DFT results

Compound  Symmetry  Case  Functional  Remark  Result
Y2Rh3Ge  R-3m, no. 166  Ca atom occupying an Y lattice site, 1 of 8 replaced  HSE06  -  density of states within about 0.4 eV of the Fermi level 0.403 states/eV per atom
Y3NiIn3Si2  P31m, no. 157  neutral Ni-on-In antisite, 27 atoms per supercell, pure elements as reference  LDA  doubtful: it includes the strain energy of another functional's geometry  defect formation energy 0.46 eV
Ga4Al3P7  R3, no. 146  O atom occupying a P lattice site (site 3 of 3), 1 of 21 replaced  vdW-DF2  -  substitution energy -0.93 eV
HfNi5  F-43m  -  PET-OMat-S (machine-learned potential)  -  energy of formation -0.35 eV/atom
RhNi4  I4/m  (110) surface, 7.9 Å film  HSE06  doubtful  work function 4.19 eV
ordered InP0.2As0.6Sb0.2  Imm2, no. 44  -  PBEsol  -  volume 28.8 Å³/atom
Au6GeBi2  P-3m1  -  LDA  -  density of states within about 0.2 eV of the Fermi level 0.332 states/eV per atom
ZrCoNiSn  F-43m, no. 216  -  PBEsol  -  theoretical band gap 0.00 eV